formula; space group; functional; density of electronic states g(E) within roughly 0.2 eV on either side of the Fermi level [states/eV per atom]
rhombohedral Ti₂V₃Fe; R3̄m, no. 166; optB88-vdW; 0.938